Within HSE06 ΔSCF on r²SCAN geometries, an O atom (neighbours Zn at 1.89 Å (which has 4 O), In at 2.07 Å (4 O), In at 2.15 Å (6 O); 2.56 Å from the defect) at interstitial H (charge -1; as H on metal; nearest metals In at 1.8 Å, In at 2.0 Å, Ga at 2.8 Å, Zn at 3.3 Å and Zn at 3.4 Å) in amorphous oxide with a metal composition of In:Ga:Zn = 4:2:3 (remark: not checked against measurements; a learned potential made the glass; usually not the lowest form at this charge; includes a lasting rearrangement of the glass; without the cell's charged background, about 0.2 eV higher per unit of positive charge) is found to have a ΔEB(O 1s) with respect to the pristine-film O average of -0.44 eV.

CO⁺ formation from gas-phase ClCO (e⁻ + ClCO → CO⁺ + Cl + 2e⁻) was studied in B2GP-PLYP-D3(BJ)//ωB97X-D3(BJ) (remark: not checked against measurements), where its Eth (thermochemical, 0 K) equals 14.34 eV.

An O atom (bonded to 4 Zn at 1.90 to 2.02 Å) in amorphous In-Zn oxide (In:Zn = 1:5) (defect-free, quenched sample 2) was studied in HSE06 on r²SCAN geometries (remark: such values missed their lab check; a learned potential made the glass), where its oxygen-17 quadrupolar coupling C_Q equals 2.23 MHz.

Within r²SCAN + spin-orbit coupling, orthorhombic SrAu₂In₂ (Pnma) (after r2SCAN structural relaxation, unit cell with b < a < c) is found to have an a-axis ρ₀λ figure of merit in the constant-mean-free-path approximation of 30.7 ×10⁻¹⁶ Ω m², a ρ₀λ product along b (constant mean free path approximation) of 14.4 ×10⁻¹⁶ Ω m², a ρ₀λ product along c (constant mean free path approximation) of 33.7 ×10⁻¹⁶ Ω m² and a ρλ (constant λ, from direction-averaged σ) of 22.8 ×10⁻¹⁶ Ω m².

the reaction CH3Br* → CH3* + Br* on Si-terminated NbSi2(10-12) was studied in r²SCAN+rVV10//rev-vdW-DF2 (remark: the same calculation in rev-vdW-DF2 missed its lab check), where its activation energy (Ea) relative to the adsorbed reactant state equals 0.79 eV and its TS energy vs. gas-phase reactant equals 0.24 eV.

The reaction Ru(tmm)(CO)3 → C7H5O3Ru* + H* (by C-H scission; Ru(tmm)(CO)3 = tricarbonyl(trimethylenemethane)ruthenium) at a full inhibitor layer of acetic acid (bound by AcOH → C2H3O2* + ½ H2; 6.8 per nm²) on Co(0001) (clean surface) (lateral cell area: 1.47 nm²) was studied in rev-vdW-DF2//r²SCAN+rVV10 (remark: not checked against measurements; the inhibitors move aside, over an unknown barrier), where its energy of the adsorbed products relative to the separated reactants equals 2.36 eV.

Hf(NMe2)4 adsorbed on amorphous Si2N2O with 1.7 NH2, 3.4 OH and 3.4 NH per nm² (coverage 0.85 per nm², intact) was studied in r²SCAN+rVV10 (remark: not checked against measurements; one small patch, and a learned potential made the glass; the surface is metastable, as it has a lower form), where its adsorbate binding energy Eb (more negative = stronger binding) equals -1.38 eV.

Within PBEsol ΔSCF on r²SCAN geometries, the (Vac_{Ge}–N_{Ge}) defect complex in alpha-germanium (at the measured lattice, charge -3, atom: Ge with 5 Ge at 2.49 to 3.21 Å, 2.0 Å from the defect) (remark: such values missed their lab check; one k-point can split like atoms by about 0.3 eV) is found to have a ΔEB(Ge 2p) relative to the perfect crystal of -1.13 eV.

Within CCSD(T)//ωB97X-D3(BJ), the gas-phase ion-pair formation e⁻ + Sc(OMe) → Sc⁺ + OCH3⁻ + e⁻ (remark: not checked against measurements; spin-contaminated) is found to have an Eth (thermochemical, 0 K) of 9.78 eV.

Within rev-vdW-DF2, the reaction CH3CCHC* → CH2CCHC* + H* on Co/Si-terminated CoSi(100) is found to have a C–H distance in the transition state, breaking bond of 1.82 angstrom, a magnitude of the imaginary vibrational wavenumber at the saddle point, slab kept rigid of 444 cm⁻¹, a q_ads(TS), net Bader charge of -1.83 e and a ZPE(TS) − ZPE(reactant state) of -0.15 eV.

An O atom (bonded to H and O, and to Al of the surface) of intact adsorbed H2O2 on bare alpha-Al₂O₃ (0001) (surface concentration Γ = 0.73 nm⁻²) was studied in r²SCAN ΔSCF on r²SCAN+rVV10 geometries (remark: not checked against measurements; less sure, as electrons probably drifted into a level that the hole pulls down), where its chemical shift ΔEb of the O 1s photoelectron line, referred to O attached to H and a second O in gas-phase H₂O₂ equals -0.11 eV and its final-state (screening) part of the O 1s shift (relative to O bonded to H and O in gaseous H2O2) equals -1.93 eV.

The etch step Cl2(g) → Cl (on 1 Hf and 1 O) + Cl (on 2 Hf) (Cl2 breaking its Cl-Cl bond) on bare monoclinic HfO2(001) (1.06 nm² cell) was studied in HSE06-D3(BJ)//r²SCAN+rVV10 (remark: not checked against measurements; a barrierless path may exist; a higher saddle may lie on the way; the saddle covers only a later part of the step; the saddle covers only part of the step; the saddle may be that of another motion; the surface is metastable, as it has a lower form), where its reverse reaction barrier equals 0.44 eV.

the SiH₂Cl adsorbate on Ni(111) was studied in rev-vdW-DF2 (remark: this method missed its lab check), where its formation energy E_f with respect to gaseous SiH₄, HCl and H₂ equals -2.52 eV.

SiH(CH₃)₂* → SiHCH₃* + CH₃* on Ru(0001) was studied in harmonic transition-state theory on r²SCAN+rVV10//rev-vdW-DF2 (remark: the same calculation in rev-vdW-DF2 missed its lab check on barriers; a bond is so stretched that an adsorbate may be little more than its pieces), where its 300 °C reverse rate constant per site at unit coverages, log10(k/s⁻¹) equals 4.0.

subsurface interstitial P under the Rh(110) surface (1.6 P atoms/nm², most stable site 2.15 to 4.3 Å deep) was studied in r²SCAN+rVV10 on rescaled rev-vdW-DF2 geometries (remark: the same calculation in rev-vdW-DF2 missed its lab check on pure metals; metastable, as a structure with a displaced host atom lies lower), where its E_abs = E(host + P) − E(host) − [E(PH₃, gas) − 3/2 E(H₂, gas)] equals 0.86 eV and its energy relative to adsorbed P equals 3.65 eV.

the gas-phase reaction of WOCl₄ with SiH₃N(CH₃)₂ to give WO(N(CH₃)₂)Cl₃ and SiH₃Cl was studied in ωB97M-V//ωB97X-D3(BJ) (remark: not checked against measurements), where its enthalpy of the singlet transition state relative to the separated reactants at 298 K equals 12.4 kJ/mol.